{"formula": "a-SiO₂ slab with 4.1 surface OH per nm²", "case": "reaction O-[C3H9Si]* + MoF6 → O-MoF5* + [C3H9Si]F at a full inhibitor layer of (dimethylamino)trimethylsilane (bound by SiMe3(NMe2) + H* → SiC3H9* + C2H7N; 2.8 per nm²), lateral cell area: 1.45 nm²", "xc": "HSE06-D3(BJ)//r²SCAN+rVV10", "remark": "not checked against measurements; one patch of a glass that a learned potential made; the slab has a lower form", "ΔE‡ relative to the separated reactants [eV]": 1.63, "activation barrier from the adsorbed state [eV]": 2.01, "reaction energy from the separated reactants to the adsorbed products [eV]": -0.49, "reaction energy from the separated reactants to the separated products [eV]": -0.16}